compound	symmetry	case	functional	E_strain [meV/atom]	avg. in-plane stress (+ = tension) [GPa]
Al2Te5	Cmc21	+1% biaxial strain in the (001) plane	PET-OMAD-S+D3(BJ) (machine-learned potential)	1.107	0.571